Computed values

Q: What does PBEsol give for La2AgSi3 in Fmmm, no. 69?
A: The electronic density of states near the Fermi level (within about 0.4 eV) is 0.414 states/eV per atom.

Task: estimate the LDA result for SrCaS2 in I41/amd (remark: doubtful: it includes the strain energy of another functional's geometry).
Answer: enthalpy of formation -2.29 eV atom⁻¹

Task: estimate the r2SCAN+SOC result for LaCu2GaGe in I4mm.
Answer: electronic density of states near the Fermi level (within about 0.4 eV) 0.369 states/eV per atom

Q: What does optB88-vdW give for a film, in (010) orientation, of BaAg (ca. 10 Å thick)?
A: The electronic density of states near the Fermi level (within about 0.2 eV) is 0.651 states/eV per atom.

Q: What does PBEsol give for ordered Hf1.75Ti0.25Sn in C2/m, no. 12?
A: The enthalpy of formation is -0.34 eV atom⁻¹.

Q: What does HSE06 give for the neutral Ti_{Hf} defect in Hf2TiGeO8 in P2/m, no. 10 (24-atom simulation cell)?
A: The mean radial shift ⟨Δr⟩ of the defect's first neighbours (negative if inward) is -0.085 angstrom and the maximum host-atom displacement is 0.120 angstrom.

Q: What does HSE06 give for the Cl_{F} defect (site 2 of 3) in Pd2F5 in P-1, no. 2 (1 out of 20)?
A: The electronic density of states near the Fermi level (within about 0.4 eV) is 0.216 states/eV per atom.

Q: What does LDA give for the (010) facet of Zr2TiC2 in C2/m, no. 12 (d_slab = 9.3 Å)?
A: The computed VBM–CBM gap is 0.00 eV.

Task: estimate the r2SCAN result for the (11-20) facet of YScAsTe in R3m, no. 160 (d_slab = 6.0 Å).
Answer: electronic density of states near the Fermi level (within about 0.2 eV) 0.588 states/eV per atom

Task: estimate the r2SCAN result for the (110) facet of RhZnSb in F-43m, no. 216 (d_slab = 17.1 Å).
Answer: surface energy per unit area 1.01 J/m^2

Task: estimate the LDA result for LiBaAlF6 in P312 (remark: doubtful: it includes the strain energy of another functional's geometry).
Answer: enthalpy of formation -3.76 eV atom⁻¹

Task: estimate the PBEsol result for Cu4Hg2SiGeS4Se4 in P1.
Answer: enthalpy of mixing ΔH_mix from the C2 end members Cu2HgGeS2Se2 and Cu2HgSiS2Se2 1.291 meV atom⁻¹